When Ge on Al's site next to Mg on Al's site in alpha-Al2O3 (space group R-3c) (in its lowest form at each charge) is calculated with DFT (r2SCAN) (remark: the pair may not be bound; not checked against measurements), the relaxation volume (charge -2, Fermi level at the valence band top) is 17.3 Å³, the relaxation volume (charge -2, Fermi level at the conduction band bottom) is 1.4 Å³, the slope of the formation energy with tensile biaxial strain in the (001) plane (charge -2, Fermi level at the valence band top) is -695 meV/%, the slope of the formation energy with tensile strain under uniaxial stress along [100] (charge -2, Fermi level at the valence band top, minimum over orientations) is -270 meV/% and the slope of the formation energy with tensile strain under uniaxial stress along [100] (charge -2, Fermi level at the valence band top, maximum over orientations) is -229 meV/%. We ran rev-vdW-DF2 on the band of the rock of CH2 bonded to C and N (mixed with the rock of CH3 bonded to C; the lower in wavenumber of 2 such; 2 modes per cell) at the reacting site before the step O-H* + O-SiH2(NEt2)* → (O)2SiH2* + HNEt2 (earlier: SiH2(NEt2)2 binds at O-H and loses NEt2 as HNEt2) on amorphous InGaZnO4 with 6.9 OH/nm² (lateral cell size 1.2 nm²) (remark: such values missed their lab check in r2SCAN+rVV10; one small patch, and a learned potential made the glass) and found that its harmonic wavenumber (intensity-weighted mean) is 771 cm-1. We ran r²SCAN+rVV10 + harmonic transition-state theory on rescaled rev-vdW-DF2 geometries and vibrations on diffusion of H toward the bulk at the stepped Ir(211) surface (most weakly bound H of a 15.1 atoms/nm² adlayer (11 per cell), others left on the surface, from its most stable surface site to the most stable site up to 2.15 Å deep, no tunneling) (remark: not checked against measurements; a lower route may have been missed) and found that its log10 of the rate constant in s⁻¹ (200 °C) is -2.2, its log10 of the rate constant in s⁻¹ (300 °C) is 0.5 and its log10 of the rate constant in s⁻¹ (400 °C) is 2.4. When the reaction O-H* + TiCl4 → O-TiCl3* + HCl (first ligand exchange) on 4H-SiC(0001):OH, one OH group per outermost Si (periodic cell with a 0.98 nm² cross section) is calculated with rev-vdW-DF2//r²SCAN+rVV10 (remark: r2SCAN+rVV10 missed its lab check on barriers; a higher saddle may lie on the way; on the hexagonally stacked one of this polytype's two terraces), the activation barrier (from the adsorbed state) is 0.88 eV, the transition-state energy (relative to the separated reactants) is 0.51 eV, the reverse barrier (from the adsorbed products) is 0.95 eV and the overall barrier (largest rise from any state to a later one, desorption included) is 0.88 eV.